First-principles data

Calculations on magnesium sesquicarbide in #12 (+3% isotropic strain within the (100) plane) with DFT-PBEsol yield a lowest zone-center optical phonon frequency (negative if imaginary) of 203.1 cm⁻¹.
Calculations on As₇BGa₅In in #160 ([0001] axis strained uniaxially by -1.5%) with PET-OMAD-S+D3(BJ) (machine-learned potential) yield a lowest zone-center optical phonon frequency (negative if imaginary) of 29.85 cm⁻¹.
Calculations on scheelite-type zirconium orthosilicate with DFT-PBEsol yield a lowest zone-center optical phonon frequency (negative if imaginary) of 196.8 cm⁻¹, a mean electronic dielectric constant ε_∞ of 4.599, a direction-averaged n(0) of 2.144 and a linear birefringence (e-ray index minus o-ray index) of -0.013. In the lab, ZrSiO4 (zircon, I41/amd) shows an electronic permittivity of 3.84 (above 10^12 Hz), a refractive index of 1.94 (single crystal, at 589 nm) and a size of the birefringence of 0.062 (single crystal).
Calculations on IrNb₅ in #65 (fixed V₅Ir cell) with DFT-r2SCAN yield a lowest zone-center optical phonon frequency (negative if imaginary) of 162.1 cm⁻¹.
Calculations on CaIrSi₃ in #107 with SevenNet-0 (machine-learned potential) yield a lowest zone-center optical phonon frequency (negative if imaginary) of 77.99 cm⁻¹.
With DFT-HSE06, we obtain for Ga₃V in #139 a lowest zone-center optical phonon frequency (negative if imaginary) of 131.0 cm⁻¹.
Calculations on cesium hexafluoroosmate(V) in #148 ([11̄00] axis strained uniaxially by -1.5%) with PET-OMat-S (machine-learned potential) yield a lowest zone-center optical phonon frequency (negative if imaginary) of 46.18 cm⁻¹.
Calculations on nickel metasilicate in #148 with DFT-PBEsol yield a lowest zone-center optical phonon frequency (negative if imaginary) of 200.7 cm⁻¹.
With LDA+U, we obtain for CaLi₂O₄Ti in #121 a lowest zone-center optical phonon frequency (negative if imaginary) of 231.6 cm⁻¹.
With EAM (force field), we obtain for hcp aluminum in #194 a lowest zone-center optical phonon frequency (negative if imaginary) of 122.9 cm⁻¹.
With DFT-r2SCAN, we obtain for KHg2InSe4 in I222 (+4.5% shear strain between [100] and [010]) a lowest zone-center optical phonon frequency (negative if imaginary) of 34.89 cm⁻¹, a mean electronic dielectric constant ε_∞ of 5.804 and a direction-averaged n(0) of 2.409.
With PET-OMAD-S (machine-learned potential), we obtain for AsGa₂In₃N₄ in #160 ([0001] axis strained uniaxially by +1.5%) a lowest zone-center optical phonon frequency (negative if imaginary) of 43.48 cm⁻¹.
Calculations on ordered CdS₀.₈Te₀.₂ in #119 with DFT-r2SCAN yield a lowest zone-center optical phonon frequency (negative if imaginary) of 30.65 cm⁻¹.
Calculations on Ni₂Ta₃ in #139 with DFT-PBEsol yield a lowest zone-center optical phonon frequency (negative if imaginary) of 102.8 cm⁻¹.
With DFT-r2SCAN, we obtain for AgNbO₄Rb₂ in #121 a lowest zone-center optical phonon frequency (negative if imaginary) of 20.60 cm⁻¹, a mean electronic dielectric constant ε_∞ of 3.097, a direction-averaged n(0) of 1.760 and a linear birefringence (e-ray index minus o-ray index) of -0.098.
With PET-OMat-S (machine-learned potential), we obtain for CoCu₂S₄Si in #7 (remark: not the ground state) a lowest zone-center optical phonon frequency (negative if imaginary) of 64.16 cm⁻¹.